DFT results

According to r2SCAN meta-GGA, an atomically thin sheet of ZrPt3SeS7 (remark: doubtful: the cell and its end members may not have kept one structure) has a mixing enthalpy ΔH_mix with respect to Pt4SeS7 and Zr4SeS7 in the same 2D structure of 65.04 meV atom⁻¹.